DFT results

r²SCAN on HSE06 geometries run on wurtzite zinc oxide in P63mc, N_O-N_O associate, charge +1, spin 1/2, about C1 symmetry, nucleus: Zn with 3 O at 1.91 to 1.93 Å and 1 N at 2.10 Å, 2.1 Å from the atom with the most spin (remark: this charge is never the stable one; the isotropic part lacks core polarization) finished: isotropic ⁶⁷Zn hyperfine coupling a = 19.3 MHz, axial ⁶⁷Zn hyperfine coupling b (A∥ = a + 2b) = 3.03 MHz
DD-PBE0 on HSE06 geometries run on IGZO in P2/m, Si_Ga-V_In associate, Ga and Zn ordered in rows, charge -1, spin 1/2, on the In site with 6 O at a mean 2.19 Å, about C1 symmetry, nucleus: Zn with 5 O at 1.96 to 2.18 Å, 2.02 Å from the atom with the most spin (remark: the isotropic part lacks core polarization) finished: isotropic ⁶⁷Zn hyperfine coupling a = -19.7 MHz, axial ⁶⁷Zn hyperfine coupling b (A∥ = a + 2b) = 2.02 MHz